DFT results

| Crystal | Space group | expt. | Functional | r2SCANh band gap [eV] | Minimum direct gap minus fundamental gap from r2SCANh [eV] |
|---|---|---|---|---|---|
| α-Fe2O3 | R-3c | band gap 2.1 eV (300 K) | r²SCANh | 2.87 | 0.01 |
| SrCrTeO6 | Cc | - | r²SCANh | 2.13 | 0.04 |